DFT results

r2SCAN meta-GGA gives a (120) slab of LaWB4 in Pbam, no. 55 a work function of 2.73 eV.
DFT (PBEsol) gives the (110) surface of Y2ZnAs4 in P-4m2 a work function of 4.34 eV.
In experiments on NbN (phase not stated), the work function is 3.92 eV. r2SCAN meta-GGA predicts that a (10-11) slab of epsilon-niobium nitride in P63/mmc, no. 194 has a work function of 3.45 eV.
r2SCAN meta-GGA gives a (311) slab of LuC in Fm-3m, no. 225 a work function of 2.96 eV.
r2SCAN meta-GGA gives a (0001) slab of Co2AlGe2 in P-3m1, no. 164 (spin polarisation off) a work function of 4.89 eV.
r2SCAN meta-GGA predicts that the (201) surface of Ni3Ge in Pmmn (no spin) has a work function of 4.84 eV.
r2SCAN meta-GGA gives a (211) slab of OsIr3Al4 in Im-3m, no. 229 a work function of 4.79 eV.
DFT (PBEsol) gives a (210) slab of Ti2WRe in Fm-3m, no. 225 a work function of 4.12 eV.
r2SCAN meta-GGA predicts that a (111) slab of Fe3Sn in Pm-3m, no. 221 has a work function of 4.54 eV.
r2SCAN meta-GGA gives the (010) surface of DyTaN2 in Pnma a work function of 3.47 eV.
r2SCAN meta-GGA predicts that a (11-26) slab of SrNi2Ge in R-3m, no. 166 (spin polarisation off) has a work function of 3.28 eV.
r2SCAN meta-GGA predicts that a (010) slab of orthorhombic La4310 in Cmce, no. 64 has a work function of 2.86 eV.
r2SCAN meta-GGA predicts that a (01-17) slab of ZnSc9N10 in P-3m1, no. 164 has a work function of 4.37 eV.
r2SCAN meta-GGA gives a (116) slab of LaNiRuP2 in I-4m2, no. 119 a work function of 3.59 eV.
r2SCAN+rVV10 predicts that the (021) surface of InGeTe2 in P21/c has a work function of 4.61 eV.
DFT (PBEsol) predicts that a (01-13) slab of Sc3As2Te in P-3m1, no. 164 has a work function of 3.93 eV.
r2SCAN+D4 predicts that the (010) surface of PtAg2H2 in Cmcm has a work function of 4.64 eV.
r2SCAN meta-GGA predicts that the (111) surface of La2GaGe2 in C2/m has a work function of 2.97 eV.
r2SCAN meta-GGA predicts that a (010) slab of Ni8Pt in Immm, no. 71 has a work function of 4.33 eV.
r2SCAN meta-GGA gives a (100) slab of YMnCo4 in I-4m2, no. 119 a work function of 3.44 eV.
r2SCAN meta-GGA predicts that a (010) slab of Fe2Pd6Cu in Fmmm, no. 69 has a work function of 4.70 eV.
r2SCAN meta-GGA gives the (113) surface of FeCoNi2 in P42/mmc a work function of 4.67 eV.
r2SCAN+rVV10 gives a (0001) slab of In2Sn in P-3m1, no. 164 a work function of 3.99 eV.
r2SCAN meta-GGA predicts that a (01-18) slab of LaThSc2Bi2Sb2 in R-3m, no. 166 has a work function of 3.66 eV.
r2SCAN meta-GGA predicts that a (201) slab of LiNiSi in Pnma, no. 62 (spin polarisation off) has a work function of 3.79 eV.
In experiments on ZrAl3 (phase not stated), the work function is 3.31 eV (1400 K, approximate). r2SCAN meta-GGA predicts that a (111) slab of L12 zirconium trialuminide in Pm-3m, no. 221 has a work function of 4.39 eV.
r2SCAN meta-GGA gives a (001) slab of Cr3Al2Ge4 in C2, no. 5 a work function of 4.26 eV.
r2SCAN meta-GGA gives a (100) slab of Ca4GeSi in Cmmm, no. 65 a work function of 2.46 eV.
r2SCAN meta-GGA predicts that the (10-14) surface of Fe3O2(O2)3 in R-3m has a work function of 6.42 eV.
r2SCAN meta-GGA predicts that a (213) slab of Pd2AgHg in I4/mmm, no. 139 has a work function of 4.57 eV.
r2SCAN meta-GGA gives a (112) slab of TaNbZn4Ga2 in P4/mmm, no. 123 a work function of 4.65 eV.
r2SCAN meta-GGA gives the (001) surface of La2ZnO2 in I4/mmm a work function of 3.34 eV.